Simulation summary

When a single Ti atom adsorbed on Al(111) is calculated with r²SCAN+rVV10, the nearest-neighbor Al distance at the saddle point of the minimum-barrier hop is 2.59 angstrom, the zTS − z_top(clean) for the lowest-barrier hop is 1.99 angstrom and the abs(μ_spin) on the adatom (Hirshfeld, easiest-hop saddle) is 2.04 μ_B.